Computed values

We ran r²SCAN+rVV10 on an m-HfO2 (-101) slab in vacuum (P21/c, 8 cation layers) (each surface carrying 3 added NH3 per 35 Å²) (remark: not checked against measurements; some molecules are loosely bound and turn easily; sensitive to the arrangement of H) and found that its average Bader charge of O bonded to 3 cations at the surface with the higher vacuum level is -1.31 e, its mean d(cation–OH) for OH bonded to 1 cation on the face with higher E_vac is 2.09 Å and its average Bader charge of OH bonded to 1 cation on the surface with the higher vacuum level is -0.70 e.